[MGGAC] intermetallic RhPt2Bi4, (001)-cut slab, slab thickness of about 12 Å, indexed in the ordered cell, Bi atoms nearest the surface replaced with Sn: vacuum work function = 4.69 eV
[vdW-DF2] MgAu2Ga [P63/mmc], In substituting for Ga, 1 in 8 (remark: doubtful: it includes the strain energy of another functional's geometry): ΔE_sub = 0.20 eV
[WC] silver chromium telluride AgCrTe2 [R-3m], (10-10) slab, film thickness 5.7 Å: vacuum work function = 4.84 eV
[PBEsol] sodium manganese oxide NaMn3O6 [C2/m]: Hill shear modulus = 29.23 GPa, Young's modulus E in the Hill approximation = 76.72 GPa, maximum spin magnetic moment on a single atom = 2.326 Bohr magnetons, VRH Poisson's ratio = 0.313, polycrystalline P-wave velocity = 5.158 km s⁻¹, speed of sound (shear waves, polycrystal) = 2.693 km s⁻¹
[r2SCAN] NaAg11Sb4O16 [P2]: volume per atom = 13.8 Å3/atom
[HSE06] scandium silver tin sulfide ScAgSnS4 [Imma], Ge incorporated on the Sn sublattice, 1 out of 4 (remark: doubtful): computed largest energy gap near the Fermi level = 0.770 eV
[HSE06] In2PSb, (110)-cut slab, about 9 Å thick, with nitrogen in place of the outermost phosphorus: computed bandgap = 1.00 eV
[r2SCAN+D3(BJ)] potassium palladium sulfide K2PdS2 [Immm], (100) slab, film thickness 7.2 Å: γ_surf = 1.03 J/m²
[optPBE-vdW] Mg4Ir2GeSi [P-6m2], Ga incorporated on the Ge sublattice, 1 out of 4: ΔE_sub = 0.07 eV
[HSE06] nickel disilicide, (311)-cut slab, about 15 Å thick, with germanium in place of the outermost silicon: vacuum work function = 4.76 eV
[RPA@PBEsol] intermetallic Fe3Pd5 [Cmmm] (remark: doubtful: it includes the strain energy of another functional's geometry): formation energy = -0.19 eV atom⁻¹
[PBEsol] Ag3Br2Cl2(110) surface [P-1], film thickness 9.2 Å: vacuum work function = 6.14 eV
[MS-PBEl] LiCl, (110) film, about 12 Å thick, with Ag for the outermost Li: conduction band minimum below the vacuum level = 3.63 eV
[PBEsol] Hf2Ni3CuAl2 [P3m1], neutral Ni interstitial, 32-atom cell: DOS near E_F (about ±0.4 eV) = 0.557 states/eV per atom
[HSE06] intermetallic W2Pt4Ni3 [C2/m]: DOS near E_F (about ±0.2 eV) = 0.348 states/eV per atom
[TASK] lithium tantalum oxide Li2TaO3 [C2/m], (010) slab, film thickness 8.8 Å: ionization potential (IP) = 3.72 eV
[DSH] Rb2ZnPo2 [Ibam]: computed largest energy gap near the Fermi level = 2.503 eV, computed E_gap (HOMO-LUMO) = 2.503 eV
[TPSS] In3GaP4 [Pm-3m] (remark: doubtful: it includes the strain energy of another functional's geometry): ΔH_mix relative to InP (Fm-3m) and GaP (Fm-3m) = 33.60 meV atom⁻¹
[rev-vdW-DF2] intermetallic Y2Ag2Sn [P4/mbm]: DOS near E_F (about ±0.2 eV) = 0.601 states/eV per atom
[PBEsol] barium aluminum oxide Ba3AlO5 [I4/mcm], Cd incorporated on the Al sublattice, 1 out of 8: ΔE_sub = 7.52 eV
[HSE06] intermetallic Pd14CuBi [Amm2], neutral Pd vacancy (site 4 of 7), 32-atom simulation cell, with respect to the elemental phases (remark: doubtful: it includes the strain energy of another functional's geometry): E_form = 1.28 eV
[LDA] Mo2Re2S5Te3 [Pm]: DOS near E_F (about ±0.4 eV) = 0.422 states/eV per atom
[r2SCAN] calcium ruthenium platinum silicide Ca2RuPt3Si4 [P-4m2], neutral Pt vacancy (4-fold site), 40-atom simulation cell, with respect to the elemental phases: E_form = 3.59 eV
[r2SCAN+rVV10] LaNi2SbN(100) surface [Cmcm], film thickness 7.5 Å: DOS near E_F (about ±0.2 eV) = 0.632 states/eV per atom
[optB88-vdW+SOC] CsCl-type VRu: DOS near E_F (about ±0.4 eV) = 1.650 states/eV per atom
[r2SCAN] hafnium zirconium nitride Hf4Zr3N7 [C2/m], neutral antisite Zr on the Hf sublattice (site 2 of 2), 42-atom simulation cell, with respect to the elemental phases: E_form = -0.08 eV
[MS-PBEl] La4BBrCl4 [C2/m] (remark: doubtful: it includes the strain energy of another functional's geometry): formation energy = -1.68 eV atom⁻¹
[PBEsol] magnetite (iron(II,III) oxide) [Fd-3m] (remark: doubtful: the cells may be in different spin or electronic states, so their differences needn't come from the stated change): DOS near E_F (about ±0.4 eV) = 0.861 states/eV per atom, spin polarization P close to the Fermi level = -94.00 %, maximum spin magnetic moment on a single atom = 3.148 Bohr magnetons; vs experiment: ordered moment 3.7 μB (powder, for Fe, 298 K, B (octahedral) site, room temperature uncertain)
[EV93] PtAgCu2 [P4/mmm], (110) surface, 5.9 Å film: vacuum work function = 4.22 eV
[BLYP] Cu4Al3 [R3m], (11-20) surface, 4.1 Å film (remark: doubtful: it includes the strain energy of another functional's geometry): γ_surf = 0.83 J/m²
[PBEsol] calcium cadmium oxide Ca2CdO3 [Immm], (001) slab, film thickness 5.0 Å: γ_surf = 1.65 J/m²
[HSEsol] Cu2AgAsS4 [C2]: computed bandgap = 0.85 eV